DFT results

Formula; Case; Functional; Remark; Result
heavily doped CdTe (F-43m) with 6.25% substitution of Cd by Cu ([Cu] = 9.0×10²⁰ cm⁻³); periodic array of neutral dopants, at the undoped r2SCAN+rVV10 lattice, no spin-orbit coupling; TASK on r2SCAN geometries; not checked against measurements; "EV − EF 0.138 eV; depth of EF below the CB edge 1.955 eV"
Si•(Si₂Ge) dangling bond near the SiO2/Si0.75Ge0.25(110) interface with the Si0.75Ge0.25 held to the Si in-plane lattice; 0.8 Å into the Si0.75Ge0.25 from interface 2, total charge +1, reaction: Si-H + H in a bond of the channel → bare Si + H2; r2SCAN; "one path at one site in one model; the reactants have a lower arrangement; the same calculation in HSE06 missed its lab check"; E_initial w.r.t. isolated dangling bond (q = 0) + H2(g) + hole at the Si0.75Ge0.25 VB edge 0.34 eV
amorphous indium-zinc oxide (1:3 In:Zn); Zn atom (bonded to 4 O at 1.95 to 2.03 Å), defect-free, quenched sample 5; r2SCAN; "such values missed their lab check; a learned potential made the glass; the sign means little, as η is near 1"; "electric quadrupole interaction constant C_Q(⁶⁷Zn) 13.5 MHz; quadrupolar asymmetry 0.98"
a 6-atom Pt cluster on bare rutile TiO2(110); lowest form found, unreacted with the surface; HSE06+D3(BJ)//r2SCAN+rVV10; "the same calculation in r2SCAN+rVV10 missed its lab check; depends on the slab's thickness"; "−E_form per atom of the adsorbed cluster, relative to isolated adatoms (positive = stable) 1.65 eV; average binding energy per atom of the supported cluster, free-atom reference (positive = bound) 3.93 eV; E_frag (4 + 2 atoms, fragments adsorbed) 2.58 eV"